indium zinc oxide (amorphous, 1 In per 3 Zn), O atom (neighbours Zn at 1.95 Å (which has 4 O), Zn at 2.12 Å (4 O), In at 2.19 Å (5 O), In at 2.35 Å (6 O); 2.2 Å from the defect) at an O vacancy (charge +2; the missing O was bonded to 1 In and 4 Zn; nearest metals Zn at 2.0 Å, Zn at 2.1 Å, Zn at 2.3 Å, In at 2.4 Å and Zn at 3.0 Å), broadening width 1 eV, energies corrected to reproduce the experimental peak in ZnO by LAK with a full core hole on r2SCAN geometries (remark: not checked against measurements; a learned potential made the glass; includes a lasting rearrangement of the glass) → O K-edge XANES peak height (absolute cross section, peak 1 of 2) 1.13 Mb, peak absorption cross section at the oxygen K edge (2nd peak out of 2) 0.81 Mb
CH3CHCHNCH3* dissociating to CH3CCHNCH3* + H* on Al/Cu-terminated θ-CuAl2(101) by harmonic transition-state theory on r2SCAN+rVV10//rev-vdW-DF2 (remark: the same calculation in rev-vdW-DF2 missed its lab check on barriers) → decadic logarithm of the forward rate coefficient in s⁻¹ at 200 °C 5.1, decadic logarithm of the forward rate coefficient in s⁻¹ at 300 °C 6.5, decadic logarithm of the forward rate coefficient in s⁻¹ at 400 °C 7.4
indium gallium oxide (amorphous, 3 In per 1 Ga), O atom (bonded to 2 In and 2 Ga; 2.70 Å from the defect) at interstitial H (charge -1; as H on metal; nearest metals Ga at 1.6 Å, Ga at 2.9 Å, In at 2.9 Å, In at 3.0 Å and Ga at 3.2 Å) by r2SCAN meta-GGA (remark: not checked against measurements; a learned potential made the glass; usually not the lowest form at this charge; without the cell's charged background, about 0.2 eV higher per unit of positive charge; with the core hole its sign may differ) → initial-state O 1s core-level binding energy shift relative to the O average in the defect-free film -0.10 eV, initial-state contribution to the O 1s binding energy shift, referenced to the same atom with no defect present -0.21 eV
alpha-GaN, cadmium–indium defect pair (Cd(Ga)–In(Ga)), charge 0, spin 1/2, about Cs symmetry, nucleus: Ga with 4 N at 1.93 to 1.95 Å, 1.94 Å from the atom with the most spin by r2SCAN on HSE06 geometries (remark: the isotropic part lacks core polarization; in a test radical the isotropic part was over 25% off the all-electron value) → gallium-69 contact hyperfine constant -61.7 MHz, ⁶⁹Ga anisotropic hyperfine parameter b (A∥ = a + 2b) -1.28 MHz